DFT results

1. tetragonal NiRu3Al4 (P4/mmm, tetragonal): r2SCAN, from the Fermi surface average plasma frequency 4.98 eV
2. Bi2MoO6 (P21): r2SCAN+rVV10 calculated band gap 2.40 eV [experimental value: Bi2MoO6 (Pca21): band gap 2.7 eV (direct, approximate)]
3. triclinic Ca4Ga2PaTaO12 (P-1, triclinic): DFT-r2SCAN net magnetization 0.00 μB per atom
4. Fe2Co (I4/mmm), (103) surface, slab: large: RPBE E_ads(H) from RPBE -0.47 eV, E_ads(N) from RPBE -0.54 eV, difference in energy of adsorption (H minus N) at the GGA-RPBE level 0.07 eV
5. orthorhombic MgCuGa2 (130) (Cmcm, orthorhombic): DFT-r2SCAN surface energy γ 0.95 J m⁻²
6. monoclinic K4Ti7O14 (P21, monoclinic): DFT-r2SCAN mass density 3.46 g cm⁻³, energy relative to competing phases 3 meV/atom, E_coh per atom 6.00 eV atom⁻¹
7. tetragonal AgMo3O10 (P-4m2, tetragonal): r2SCAN+U mass density 3.39 g cm⁻³, energy relative to competing phases 133 meV/atom
8. orthorhombic WNiPd (001) (Pmmn, orthorhombic), spin polarisation off: DFT-r2SCAN surface energy γ 2.17 J m⁻²
9. orthorhombic Sc2GaAlTe6 (Pmn21, orthorhombic): DFT-r2SCAN E_form -0.98 eV atom⁻¹
10. tetragonal Ba5Sc2NbO9Br2 (P4mm, tetragonal): r2SCAN+rVV10 E_form -3.23 eV atom⁻¹
11. AcWN3 (P41), no spin: DFT-HSE06 calculated minimum vertical gap between the valence and conduction bands 2.30 eV, mass density 11.21 g cm⁻³
12. orthorhombic CsPt2Cd3 (Cmcm, orthorhombic): DFT-r2SCAN E_form -0.35 eV atom⁻¹
13. AlReO4 (P21/c): DFT-r2SCAN modulus of rigidity 151 GPa, Young's modulus 382 GPa
14. beta-zinc tetraborate, gap: G0W0, wavelength: 193, thickness: 500: r2SCAN with independent particles and G0W0's gap, at long wavelengths static refractive index in the independent-particle approximation 1.68, static birefringence Δn (IPA) 0.021
15. AlSbO4 (P2/c), interstitial H: the study of a defect in DD-RSH-CAM (with r2SCAN's lattice and size correction) ΔE_form(H_i, q = +1, E_F = E_VBM) from DD-RSH-CAM with a H2(g) reservoir -3.35 eV
16. orthorhombic K2MgSe2 (Ibam, orthorhombic): DFT-HSE06 calculated band gap 3.42 eV
17. rhombohedral BaThSb2 (R-3m, rhombohedral): r2SCAN+rVV10 mass density 6.79 g cm⁻³, E_coh per atom 4.81 eV atom⁻¹
18. BaLa2ZnSe5 (Pnma): DFT-HSE06 calculated band gap 2.30 eV
19. tetragonal Sr2CrRuO8 (I-4m2, tetragonal): DFT-r2SCAN bulk elastic modulus 66 GPa
20. orthorhombic BaB4C2N2 (Cmce, orthorhombic): DFT-HSE06 calculated band gap 0.90 eV
21. orthorhombic Cu2MgHfO4 (Pnnm, orthorhombic): DFT-r2SCAN mass density 6.55 g cm⁻³, energy relative to competing phases 57 meV/atom, E_coh per atom 5.71 eV atom⁻¹
22. orthorhombic CdBe3Te4 (Pmn21, orthorhombic): r2SCAN+rVV10 E_form -0.45 eV atom⁻¹
23. Cs3GaCrN4 (Pnna): DFT-r2SCAN E_form -0.35 eV atom⁻¹
24. CrIr3 (Pm-3m): DFT-r2SCAN mass density 18.93 g cm⁻³, energy relative to competing phases -38 meV/atom, E_coh per atom 6.46 eV atom⁻¹, DOS(E_F) 0.70 per eV per atom
25. orthorhombic Cd2PCl (Pna21, orthorhombic): r2SCAN+rVV10 bulk elastic modulus 36 GPa
26. monoclinic Na3Pr2YO6 (C2/m, monoclinic): G0W0@r2SCAN (remark: 4f levels left out) calculated G0W0 band gap 6.46 eV
27. cubic Hg3BeTe4 (P-43m, cubic), hydrogen interstitial defect (H_i): r2SCAN+rVV10, against HSE06's band edges donor ionization energy ΔE_D from the conduction band edge 0.16 eV, E_A − E_V 0.77 eV, energy separation between the deepest defect level and the nearest band edge 0.16 eV, ΔE_form(H_i, q = +1) at the VBM 1.09 eV
28. hexagonal AgTa4S8 (P63mc, hexagonal): DFT-r2SCAN bulk elastic modulus 54 GPa
29. monoclinic CoFe5N6 (100) (C2, monoclinic): DFT-r2SCAN surface energy γ 1.57 J m⁻²
30. monoclinic CsIr2O4 (P21/m, monoclinic): DFT-r2SCAN (remark: the magnetic order is undecided) net magnetization 0.00 μB per atom
31. tetragonal spinel CoV2O4: r2SCAN+U mean atomic volume 10.7 Å3/atom
32. monoclinic CoHPO3·H2O (Pc, monoclinic): r2SCAN+U+rVV10 E_form -1.45 eV atom⁻¹